First-principles data

Within r²SCAN+rVV10, the reaction Hf(NEtMe)4 → Hf(NEtMe)3* + NEtMe* (Hf(NEtMe)4 = tetrakis(ethylmethylamido)hafnium) at a full inhibitor layer of aniline (bound by aniline → C6H6N* + ½ H2; 1.9 per nm²) on Ru(0001) (clean surface) (1.57 nm² supercell) is found to have a Bader charge of the reacting Ru atom at the transition state of 0.17 e, a Bader charge of the reacting Hf atom at the transition state of 2.38 e and a Bader charge of the reacting N atom at the transition state of -1.11 e.